DFT results

r²SCAN gives La2Ir4ZnGe3 (space group P-4m2) an ε2^inter(0.5 eV) of 38, an ε2^inter(0.75 eV) of 28, an ε2^inter(1 eV) of 26, an ε2^inter(1.25 eV) of 23, an ε2^inter(1.5 eV) of 25 and an ε2^inter(2 eV) of 21.
r²SCAN gives Zr2Pt3Zn (space group P4mm) an ε2^inter(0.5 eV) of 15, an ε2^inter(0.75 eV) of 8.9, an ε2^inter(1 eV) of 11, an ε2^inter(1.25 eV) of 16, an ε2^inter(1.5 eV) of 16 and an ε2^inter(2 eV) of 15.
r²SCAN predicts that Y2Rh2Al3 (space group C2/m) has an ε2^inter(0.5 eV) of 56, an ε2^inter(0.75 eV) of 50, an ε2^inter(1 eV) of 37, an ε2^inter(1.25 eV) of 25, an ε2^inter(1.5 eV) of 18 and an ε2^inter(2 eV) of 13.
r²SCAN predicts that RhAu2Zn2 (space group Cmmm) has an ε2^inter(3 eV) of 9.2 and an ε2^inter(5 eV) of 6.7.
r²SCAN predicts that Pd8PtIn2 (space group C2/m) has an ε2^inter(0.5 eV) of 104, an ε2^inter(0.75 eV) of 62, an ε2^inter(1 eV) of 42, an ε2^inter(1.25 eV) of 31, an ε2^inter(1.5 eV) of 25 and an ε2^inter(2 eV) of 18.
r²SCAN gives dihafnium nitride (Hf2N) (space group R-3m) an ε2^inter(0.5 eV) of 74, an ε2^inter(0.75 eV) of 26, an ε2^inter(1 eV) of 20, an ε2^inter(1.25 eV) of 18, an ε2^inter(1.5 eV) of 19 and an ε2^inter(2 eV) of 19.
r²SCAN gives TiMnNiGa (space group F-43m) an ε2^inter(3 eV) of 15 and an ε2^inter(5 eV) of 9.6.
r²SCAN predicts that La4NiRh (space group P21/m) has an ε2^inter(0.5 eV) of 90, an ε2^inter(0.75 eV) of 60, an ε2^inter(1 eV) of 39, an ε2^inter(1.25 eV) of 31, an ε2^inter(1.5 eV) of 24 and an ε2^inter(2 eV) of 17.